First-principles data

r²SCAN gives InIrO (P-3) an atomic volume of 14.9 A^3/atom.
r²SCAN predicts that AlGe2N3 (Pca21) has an atomic volume of 12.6 A^3/atom.
r²SCAN predicts that K2Nd2OTe2 (I4/mmm) has an atomic volume of 31.0 A^3/atom.
r²SCAN gives Fe₂MnNi₆Si₃O₁₆ (R3m, rhombohedral) an atomic volume of 9.7 A^3/atom.